HSE run on Si on Ga's site with added H near the interface of SiO2 on the polar faces of GaN, 3.3 Å into the GaN from interface 1, the Ga face, (0001), of GaN against SiO2 (remark: one site in one model; not checked against measurements) finished: H binding energy, E_F at the valence band top of GaN, reference interstitial H 4.8 Å into GaN, positive when bound = 0.32 eV, dissociation energy to interstitial H 4.8 Å inside the GaN, Fermi level at the middle of the GaN band gap = 0.32 eV, H binding energy, interstitial reference 4.8 Å into the GaN (positive = bound), n-type limit with E_F at the GaN CBM = 0.75 eV
HSE06 on r²SCAN geometries run on amorphous Ga-Zn oxide (Ga:Zn = 2:1), Ga atom (bonded to 4 O at 1.82 to 1.86 Å) (the highest in coupling of 4 such), defect-free, quenched sample 8 (remark: such values missed their lab check; a learned potential made the glass) finished: ⁷¹Ga C_Q = 17.6 MHz
rev-vdW-DF2 run on decomposition of surface-bound OCFO to surface-bound CO2 and fluorine adatom on Cu(111) (remark: this method missed its lab check) finished: forward activation barrier from the adsorbed reactant = 0.54 eV
r²SCAN+rVV10 run on a free-standing (010) film of 6 cation layers cut from non-polar orthorhombic (Pbcn) ZrO2, indexed on a 5.0 × 5.6 × 5.2 Å cell, bare (remark: the same calculation in HSE06 missed its lab check; the Pbcn crystal isn't quite a minimum; it may have no barrier to the lower form; only metastable; the k-mesh can miss a band edge) finished: bulk-referenced ionization potential (average of the two surfaces) = 5.16 eV
PBEsol at r²SCAN's lattice run on zircon-type hafnium silicate, defect pair of an aluminum-on-silicon substitution and a nitrogen-on-oxygen substitution, C1 geometry, q = +3 finished: N-O bond distance at the defect site = 1.173 Å
r²SCAN run on wurtzite beryllium oxide (space group No. 186), Pt_i diffusion, path: the lowest for long-range travel within one plane, charge 0 (remark: a rival form or path lies close; it may have changed its form; not checked against measurements) finished: E_m at -2% biaxial (001) in-plane strain = 1.022 eV
PBEsol on r²SCAN geometries run on Ru2Al3 (space group No. 139), nickel diffusion by exchange with a vacancy, replacing ruthenium, with a ruthenium-site vacancy as its partner (remark: the same calculation in r2SCAN missed its lab check; an upper bound) finished: activation energy for diffusion with a frozen-in vacancy concentration = 3.06 eV
r²SCAN run on α-Al2O3 (space group R-3c), C on Al's site next to Ca on Al's site, charge -3, C1 symmetry, atom: the defect's C, with 2 O, 1 Al and 1 Ca as neighbours finished: highest single-atom vibrational wavenumber with all other atoms frozen = 876 cm-1, Einstein-oscillator wavenumber ν̃_E for one atom vibrating along its second-stiffest axis in an otherwise rigid lattice = 703 cm-1, single-atom vibrational frequency in the softest direction with all other atoms frozen = 587 cm-1
HSE06+D3(BJ)//r²SCAN+rVV10 run on a 6-atom Mg cluster on α-cristobalite SiO2(101) with 2.4 OSiMe3 and 2.4 OH per nm², lowest form found, unreacted with the surface (remark: the same calculation in r2SCAN+rVV10 missed its lab check; may include a change of the surface itself; an atom lies within the surface; includes a change of depth between the clusters; rests on an intact structure that is metastable against reacting with the surface) finished: fragmentation energy, N → 4 + 2 atoms, both fragments adsorbed = 0.68 eV
LAK with a full core hole on r²SCAN geometries run on amorphous In-Ga oxide (In:Ga = 1:5), O atom (neighbours Ga at 1.83 Å (which has 4 O), Ga at 1.87 Å (4 O), Ga at 1.89 Å (4 O)), defect-free, quenched sample 4, 1 eV broadening, energy scale calibrated to ZnO's measured peak (remark: such values missed their lab check; a learned potential made the glass) finished: photon energy at which the O K-edge absorption cross section first reaches 0.25 Mb = 533.11 eV, centroid energy of the O K-edge absorption spectrum between 528 and 548 eV = 538.99 eV, X-ray absorption peak energy E_p (O K edge, 1st of 4 peaks) = 535.2 eV, O K-edge absorption peak energy (2nd of 4 peaks) = 538.6 eV, energy of the 3rd of 4 peaks in the O K-edge XAS spectrum = 543.6 eV, O K-edge XAS peak position (4th of 4 peaks) = 545.8 eV
HSE06-D3//r²SCAN+rVV10 run on Sn(NMe2)4 adsorbed on bare rutile TiO2(110), coverage 0.87 per nm², reacted: split into SnC6H18N3 (on O and Ti) and C2H6N (on Ti), 1 Sn-N bond opened (remark: not checked against measurements; depends on the slab's thickness; other products may be lower) finished: reactive adsorption energy from the gas (negative if exothermic) = -3.48 eV
optB88-vdW//rev-vdW-DF2 run on reaction H2* → 2 H* on Ni/Si-terminated NiSi(010) (axes b < a < c) (remark: the same calculation in rev-vdW-DF2 missed its lab check) finished: forward activation barrier from the adsorbed reactant = 0.40 eV, transition-state energy relative to the gas-phase reactant = 0.34 eV
PBEsol ΔSCF on r²SCAN+rVV10 geometries run on bare Pt(111), C atom (in C2H6N; bonded to 3 H and N; one of 2 alike) of the adsorbed product of the step Hf(NMe2)4 → Hf(NMe2)3* + NMe2*, coverage 0.94 per nm² (remark: its lab check passed, but had no case like this; the program warned about the relaxation's electronic state; the product may have lower forms) finished: C 1s core-level binding energy relative to E_F (calibrated against one experimental peak) = 284.82 eV
RPBE on rescaled r²SCAN geometries run on nickel disilicide (space group No. 225), C trapped at a vacancy of Si, C next to 4 Si, one Ni atom moved from its own site to a site of Si, including the vacancy's formation, C taken from diamond, removed Si referred to the pure element (remark: not checked against measurements) finished: solution energy without ZPE correction = 2.97 eV
HISS + transition-state theory with r²SCAN prefactors run on O_i defect in amorphous In-Ga-Zn oxide, cation ratio In:Ga:Zn = 1:2:1, site mean (remark: a learned potential made the glass; not checked against measurements; it may sooner change its charge at most sites; a lower hop is often missed) finished: log₁₀ of the minimum-barrier O–O bond-hopping rate to another pair of O (per s), charge 0, at 100 °C = -12.6, log₁₀ of the minimum-barrier O–O bond-hopping rate to another pair of O (per s), charge 0, at 250 °C = -5.2, log₁₀ of the minimum-barrier O–O bond-hopping rate to another pair of O (per s), charge 0, at 400 °C = -1.2
GGA-PBEsol run on polar orthorhombic (Pca21) HfO2 with Mg on 3.12% of the cation sites and Ta on 6.25% of the cation sites, stress-free, one quasi-random Hf29Ta2MgO64 cell, uniform polarization reversal with the polar and spacer layers swapping roles (remark: the same calculation in r2SCAN+rVV10 missed its lab check; real films switch at far lower fields) finished: homogeneous-switching coercive field from the path's steepest slope, forward = 14.5 MV/cm, intrinsic coercive field from max. dE/dP along the path, backward switching = 15.5 MV/cm
r²SCAN on HSE06 geometries run on boron nitride (space group No. 216), chromium-on-boron substitution, defect charge -2, electron spin 5/2, local symmetry close to T_d finished: net spin magnetization summed over all B sites = 0.79 electrons, net spin magnetization summed over all Cr sites = 3.51 electrons, net spin magnetization summed over all N sites = 0.70 electrons
PBEsol on HSE06 geometries run on wurtzite aluminum nitride, defect pair of a hafnium-on-aluminum substitution and hydrogen at an interstitial site, charge +1, spin 1/2, about Cs symmetry, nucleus: Al with 4 N at 1.88 to 1.90 Å, 3.63 Å from the atom with the most spin (remark: this charge is never the stable one) finished: Voronoi spin population of the atom = 0.005 electrons
harmonic transition-state theory on RPBE//rev-vdW-DF2 run on loss of one Cl atom from adsorbed Ti(CH3)Cl3 to the surface, forming Ti(CH3)Cl2* and Cl*, on Al-terminated Al3Ti(110) finished: decadic logarithm of the forward rate coefficient in s⁻¹ at 200 °C = 9.4, decadic logarithm of the forward rate coefficient in s⁻¹ at 300 °C = 10.2, decadic logarithm of the forward rate coefficient in s⁻¹ at 400 °C = 10.7, log10 of the reverse reaction rate per site in s⁻¹ at unit coverages and 300 °C = 11.3, log10 of the probability of reaction per surface impingement from the gas at 300 °C = -1.1
optB86b-vdW on r²SCAN geometries run on zirconium disilicide (space group No. 63), indium diffusion by exchange with a vacancy, replacing Si, paired with a vacancy on the Si sublattice, axis lengths c < a < b (remark: not checked against measurements) finished: vacancy–solute binding energy, positive for attraction = -0.07 eV
r²SCAN with HSE06 band edges run on ordered Mg0.5Zn0.5O (space group No. 26), cadmium-on-zinc substitution, chemically ordered alloy, growth conditions giving the lowest formation energy, Δμ(Cd) = 0 eV, Δμ(Zn) = -0.77 eV with respect to elemental Cd and Zn (remark: the host itself is unstable; the chemical potentials are unsure; not checked against measurements) finished: defect formation energy of the 0 charge state for E_F at the valence band edge = 0.38 eV, formation energy ΔE_f with the Fermi level at the center of the bandgap = 0.38 eV
r²SCAN+rVV10 with HSE06 band edges run on ordered InAs0.25P0.75 (space group No. 215), iodine-on-phosphorus substitution, chemically ordered alloy, growth conditions giving the lowest formation energy, Δμ(I) = -1.06 eV, Δμ(P) = -0.7 eV with respect to elemental I and P (remark: not converged with the cell's size; not checked against measurements) finished: defect formation energy of the +2 charge state for E_F at the valence band edge = -0.28 eV, formation energy ΔE_f with the Fermi level at the center of the bandgap = 0.87 eV
LAK on r²SCAN geometries run on amorphous In-Ga mixed oxide with a molar In-to-Ga ratio of 1:2, O atom (bonded to 1 In and 2 Ga; to 2 In and 1 Ga without the defect; 1.89 Å from the defect) at an O vacancy (charge 0; the missing O was bonded to 3 Ga; nearest metals Ga at 1.5 Å, Ga at 1.6 Å, Ga at 2.6 Å, In at 3.1 Å and Ga at 3.4 Å) (remark: such values missed their lab check; a learned potential made the glass) finished: nuclear quadrupole coupling constant C_Q of ¹⁷O = 5.03 MHz
harmonic transition-state theory on rev-vdW-DF2 run on the reaction SiH3N(CH3)2* → N(CH3)2* + SiH3* on Si-terminated NbSi2(10-12) precovered with 9.1 Cl per nm², 1.53 nm² cell (remark: this method missed its lab check on clean surfaces' barriers; the surface itself rearranges; an adsorbed state may be short-lived; the layer has a lower arrangement that the search missed; the layer rearranges into a higher form than its reference, and a lower one may exist; the search may have missed a lower arrangement of the layer; may include a further rebuilding of the surface; may be too fast, as any rise to the separated fragments isn't counted) finished: decadic logarithm of the forward rate coefficient in s⁻¹ at 200 °C = -1.9, decadic logarithm of the forward rate coefficient in s⁻¹ at 300 °C = 0.1, decadic logarithm of the forward rate coefficient in s⁻¹ at 400 °C = 1.5